According to transition-state theory on r²SCAN+rVV10, the reaction [C5H7O2]* + MoCl5 → Cl* + [C5H7O2]MoCl4* at a full inhibitor layer of acetylacetone (enol) (bound by Hacac → C5H7O2* + ½ H2; 2.7 per nm²) on bare W(110) surface (1.48 nm² cell, gas at 10 Pa) (remark: not checked against measurements; a lower path may exist; from a constrained structure, not a true saddle; the top may be a constrained point on the way into the layer; with estimated vibrations) has an Arrhenius activation energy of the surface reaction starting from the adsorbed state at 400 °C of 0.78 eV, a log10 of the forward prefactor in s⁻¹ at 400 °C, with the adsorbed state as the initial state of 13.6, a base-10 logarithm of the unimolecular rate constant from the adsorbed state in s⁻¹ at 400 °C of 7.7 and a log10 of the forward rate per site in s⁻¹ at 400 °C, ignoring the reverse reaction of 4.1.
At the r²SCAN with spin–orbit coupling level, tetragonal Ge2Rh2Y (space group #139) (r2SCAN structure) shows a (ρ₀λ)_a, constant mean free path of 20.4 ×10⁻¹⁶ Ω m², a ρ₀λ product along c (constant mean free path approximation) of 11.7 ×10⁻¹⁶ Ω m² and a ρλ product (constant mean free path, from the direction-averaged conductivity) of 16.3 ×10⁻¹⁶ Ω m².
At the HSE06 on r²SCAN+rVV10 geometries level, the 180° domain wall on (100) in polar orthorhombic (Pca21) Hf0.5Zr0.5O2 (with the tetragonal pattern kept and the polar layers in register, cations ordered in planes that alternate along c) (remark: not checked against measurements; the cell's two walls differ) shows an areal energy density of the domain wall of 197.1 mJ/m² and a barrier per unit wall area for the whole wall to advance one step, oxygen through the cation plane of 924.3 mJ/m².
At the r²SCAN ΔSCF on r²SCAN+rVV10 geometries level, a surface Rh atom (bonded to 9 Rh, and to O of the adsorbate; 0.1 Å above the adsorbate-free surface's top heavy atom) beside intact adsorbed H2O2 on pristine Rh(111) (coverage 1.01 per nm²) (remark: at best metastable, as a reacted form is lower) shows a binding energy of the Rh 3d5/2 photoemission line (zero at the Fermi level, calibrated using one measured line) of 307.07 eV, a Rh 3d5/2 chemical shift referenced to the substrate's own Rh 3d5/2 line of -0.15 eV, an initial-state Rh 3d5/2 chemical shift referenced to the substrate signal of -0.21 eV and a final-state component of the Rh 3d5/2 CLS (referenced to the substrate line) of 0.06 eV.
According to transition-state theory on r²SCAN+rVV10, the reaction [C4H9S]* + AlCl3 → Cl* + [C4H9S]AlCl2 at a full inhibitor layer of butanethiol (bound by BuSH → C4H9S* + ½ H2; 5.7 per nm²) on bare Ru(0001) (1.57 nm² cell, gas at 10 Pa) (remark: not checked against measurements; the separated products may be too high; with estimated vibrations) has an Arrhenius activation energy for product desorption into the gas phase at 250 °C of 0.69 eV, a log10 of the prefactor of desorption of the gaseous product in s⁻¹ at 250 °C of 19.2 and a log10 of the rate coefficient for desorption of the gaseous product in s⁻¹ at 250 °C of 12.6.
At the r²SCAN level, orthorhombic Ca2MgPd2 (space group #71) (axes a < b < c) shows a lattice parameter along the a axis of 4.313 Å, a unit-cell parameter b of 5.905 Å and a lattice parameter c of 8.886 Å.
At the LAK on r²SCAN geometries level, an O atom (bonded to 3 In and 1 Zn; to 3 In without the defect; 3.01 Å from the defect) at an O vacancy holding one H (charge -1; as H on metal; the missing O was bonded to 1 In and 2 Ga; nearest metals Ga at 1.9 Å, In at 2.0 Å, Ga at 2.7 Å, Zn at 3.1 Å and Zn at 3.3 Å) in a-In–Ga–Zn–O with cation ratio In:Ga:Zn = 2:1:1 (remark: such values missed their lab check; a learned potential made the glass; it may ionize in a larger cell; metals trap two of the electrons, and in HSE06 such forms are almost never as stable as charge +1) shows a NQCC C_Q for ¹⁷O of 2.29 MHz.
According to HSE06 on r²SCAN geometries, an O atom (bonded to 1 In and 2 Ga at 1.82 to 2.19 Å) in amorphous indium gallium oxide with an atomic In:Ga ratio of 1:1 (defect-free, quenched sample 2) (remark: such values missed their lab check; a learned potential made the glass) has a NQCC C_Q for ¹⁷O of 5.12 MHz.
According to ωB97X-D3(BJ), gaseous GaH(NMe2)2⁻ (doublet, anion of: bis(dimethylamido)hydridogallium) (remark: the ion is at best metastable) has a zero-point energy correction of 4.563 eV.
At the PBEsol on r²SCAN geometries level, a single Co impurity in hydrogenated a-SiC with 42% H (charge +2, Fermi level at mid-gap, mean over cells' lowest sites) (remark: not checked against measurements; the glass is a bond-switching model; charge or spin leaves the guest in some cells; this method may prefer other sites) shows a heat of solution relative to bulk Co of 3.96 eV and a solution energy relative to a free Co atom of -1.86 eV.
According to r²SCAN-D4//ωB97X-D3(BJ), the gas-phase dissociative electron attachment e⁻ + SiCl3(Me-amd) → SiCl2(Me-amd)⁻ (rearranged) + Cl (Me-amd: N,N'-dimethylacetamidinato) (remark: not checked against measurements) has a 0 K thermochemical threshold energy of 2.56 eV.
At the PBEsol level, a hydrogen–vacancy defect pair (H_i–V_N) in hexagonal boron nitride (at the measured lattice, charge 0, Cs symmetry) shows a d(H–B) at the defect of 1.200 Å.
According to r²SCAN+rVV10, a surface Al atom (bonded to 5 O; 1.5 Å below the adsorbate-free surface's top heavy atom) beside reacted SiMe3F (split into C2H6FSi (on Al and O) and CH3 (on Al)) on bare (0001) surface of α-Al2O3 (coverage 0.73 per nm²) (remark: other products may be lower) has a minimum Al–O bond length of 1.81 Å and a largest bond length d(Al–O) of 1.88 Å.
According to optB88-vdW//rev-vdW-DF2, the splitting of SiCl2CH3* into CH3* and SiCl2* on the tetragonal MoSi2(112) surface with silicon as the outermost layer (remark: not checked against measurements) has a ΔE of reaction with adsorbates at infinite separation of -0.06 eV.
According to scalar-relativistic r²SCAN, an isolated pair of neutral Ca and Zr atoms (lowest electronic state found, classical scattering by the repulsive part of the potential, by centre-of-mass energy) (remark: not checked against measurements) has a transport cross-section σ_tr at E = 100 eV of 4.16 Å², a transport cross-section σ_tr at E = 300 eV of 2.51 Å², a transport cross-section σ_tr at E = 1000 eV of 1.29 Å² and a transport cross-section σ_tr at E = 3000 eV of 0.620 Å².
According to PBE0-D3(BJ)//ωB97X-D3(BJ), the gas-phase dissociative electron attachment e⁻ + Ru(allyl)I(CO) → RuI(CO)⁻ + allyl (remark: not checked against measurements) has a 0 K thermochemical threshold energy of 0.62 eV.
According to HSE06, Pt on Al's site in wurtzite AlN (space group P63mc) (charge -3, Pt relaxed off the site) has an on-site force constant of Pt along the softest direction of 4.5 eV/Å², a middle eigenvalue of the on-site force-constant matrix of Pt of 10.4 eV/Å² and an on-site force constant of Pt along the stiffest direction of 18.3 eV/Å².
According to scalar-relativistic MP2, an isolated pair of neutral Cl and Sc atoms (lowest electronic state found, relative to the separate atoms) (remark: not checked against measurements) has an interaction energy at a separation of 1.6 Å of 2.688 eV, an interaction energy at a separation of 1.8 Å of -2.233 eV and an interaction energy at a separation of 2 Å of -4.197 eV.
At the rev-vdW-DF2 + harmonic transition-state theory level, N migration toward the Al-terminated (110) face of Al3Ta from below (1.4 N atoms/nm², from its most stable site up to 2.15 Å deep to that on the surface) (remark: not checked against measurements; a lower route may have been missed) shows a log₁₀ rate constant (s⁻¹) at 200 °C of 4.1, a log₁₀ rate constant (s⁻¹) at 300 °C of 5.6 and a log₁₀ rate constant (s⁻¹) at 400 °C of 6.6.
According to DD-PBE0 on HSE06 geometries, Cr on Si's site in α-quartz SiO2 (space group P3221) (charge -2, spin 2, about C2 symmetry, nucleus: Si with 4 O at 1.55 to 1.65 Å, 3.12 Å from the atom with the most spin, mean of 2 alike) has a N↑ − N↓ in the atom's Voronoi cell of 0.004 electrons.
According to HSE06 on r²SCAN geometries, a Zn atom (bonded to 4 O; 2.83 Å from the defect) at an O vacancy (charge 0; the missing O was bonded to 1 In, 1 Ga and 2 Zn; nearest metals In at 1.6 Å, Zn at 1.8 Å, Ga at 2.3 Å, Zn at 2.8 Å and Ga at 3.4 Å) in amorphous phase of InGaZnO4 (270 K/ps quench) (remark: such values missed their lab check; a learned potential made the glass) has a ⁶⁷Zn quadrupole coupling C_Q (eQV_zz/h) of 22.0 MHz.
According to PBE0-D3(BJ), gaseous Hf(NMe2)3(hfac) (hfac: hexafluoroacetylacetonato) has a Hf-N internuclear separation (center-ligand) of 2.033 Å, a closest Hf-O separation between the central atom and its ligands of 2.196 Å, an upper end of the range of central Hf to ligand O distances of 2.199 Å, a central Hf atomic charge from intrinsic atomic orbitals of 1.44 e and a QTAIM charge on the central Hf of 2.53 e.
At the ωB97M-V//ωB97X-D3(BJ) level, the gas-phase dissociative ionization e⁻ + CHCl2I → CHCl2 + I⁺ + 2 e⁻ shows a 0 K thermochemical threshold energy of 12.12 eV.
According to HSE06, copper replacing zinc (Cu_Zn) in zincite (zinc(II) oxide) (remark: this method missed its lab check on levels) has an emission FWHM at 300 K for electron capture in charge state +1 of 0.56 eV.
At the r²SCAN+rVV10 level, initially bare Mo(100), after adsorbing 2.5 S per nm² (0.79 nm² cell) (remark: r2SCAN+rVV10's magnetism here may be an artefact) shows a number of broken back bonds per cell of 0.0.
According to LAK ΔSCF on r²SCAN geometries, the metal atom (of those within 4 Å) whose 1s level changes most at interstitial H (charge +1) in amorphous Ga-Zn oxide (Ga:Zn = 1:5) (remark: not checked against measurements; a learned potential made the glass; without the cell's charged background, about 0.2 eV higher per unit of positive charge; some sites include a lasting rearrangement of the glass) has a Zn 2p core-level shift (CLS) averaged over 6 Zn sites and referenced to the mean Zn binding energy in the defect-free film of 0.22 eV, a minimum Zn 2p core-level binding-energy shift over 6 Zn sites (relative to the Zn mean in the defect-free film) of -0.14 eV and a Zn 2p core-level binding energy shift relative to the Zn average in the defect-free film (maximum over 6 sites where the atom is Zn) of 0.69 eV.
At the scalar-relativistic Hartree-Fock level, an isolated pair of neutral Ga and Cs atoms (lowest electronic state found, relative to the separate atoms) (remark: not checked against measurements) shows an interaction energy at a separation of 0.7 Å of 817.1 eV, an interaction energy at a separation of 0.8 Å of 497.7 eV, an interaction energy at a separation of 0.9 Å of 306.8 eV, an interaction energy at a separation of 1 Å of 195.6 eV, an interaction energy at a separation of 1.1 Å of 129.6 eV and an interaction energy at a separation of 1.2 Å of 88.75 eV.
At the B2GP-PLYP-D3(BJ)//ωB97X-D3(BJ) level, the gas-phase dissociation SnH(OMe)2 → Sn(OMe)2 + H (remark: not checked against measurements) shows a bond dissociation energy at 0 K of 0.76 eV.
According to rev-vdW-DF2, the band of the bend of OH bonded to Ge (4 modes per cell) at the reacting site before the step O-H* + HfCl4 → O-HfCl3* + HCl on Ge(100)-(2×1) surface made up of H–Ge–Ge–OH dimers with all OH groups on one side of the row (1.3 nm² cell) (remark: not checked against measurements) has an integrated IR absorption intensity per cell, polarised along the surface normal of 120 km/mol.
According to optB88-vdW//rev-vdW-DF2, CH2CN adsorbed on the Co/Si-terminated CoSi(100) surface (remark: the same calculation in rev-vdW-DF2 missed its lab check) has a formation energy referenced to gas-phase CH4, NH3 and H2 of 2.69 eV.
According to transition-state theory on optB88-vdW//r²SCAN+rVV10, MoO2Cl2 adsorbed on a full inhibitor layer of (dimethylamino)trimethylsilane (bound by SiMe3(NMe2) + H* → SiC3H9* + C2H7N; 2.5 per nm²), less one molecule per cell, on amorphous HfO2 with 6.7 OH per nm² (1.19 nm² cell, gas at 10 Pa) (remark: not checked against measurements; one patch of a glass that a learned potential made; with estimated vibrations) has a base-10 logarithm of the equilibrium fractional coverage of the intact adsorbate at 400 °C, without reactions of -3.7.
At the PBEsol level, α-PbO2-type TiO2 with 2 Sc for Ti and 2 Sb for Ti in 8 formula units (lowest arrangement found, stress-free) (remark: the same calculation in r2SCAN+rVV10 missed its lab check; the α-PbO2-type cell is partly reconstructed; these methods wrongly put other TiO2 phases below rutile; the α-PbO2-type cell's phonons weren't tested) shows a total energy with respect to the rutile phase of -45.2 meV per formula unit.